Calculated properties

surface reaction Al(CH₃)₃Cl(ads) + WCl₅(ads) → Al(CH₃)₂Cl(ads) + W(CH₃)Cl₅(ads) on W(110) by optB88-vdW//rev-vdW-DF2 (remark: the same calculation in rev-vdW-DF2 missed its lab check; a bond is so stretched that an adsorbate may be little more than its pieces; the path may not begin at the reactant's pose; only an estimate, as no saddle converged; the top lies below the separated reactants or products) → activation barrier from the separately adsorbed reactants 1.70 eV
P63mc 4H-SiC with 6.25% Sb occupancy of the Si sublattice (3.0×10²¹ cm⁻³), ordered array of neutral impurities on quasi-cubic (k) sites, 4 nearest-neighbor C, pure host's r2SCAN lattice, local symmetry 3m, spin-orbit coupling neglected by LAK on r²SCAN geometries (remark: not checked against measurements; another form is close in energy, and other methods may prefer it) → dopant scattering potential for electrons (rms matrix element times cell volume, between states 1.18 Å⁻¹ apart and 0.00 eV from the band edge) 15 eV Å³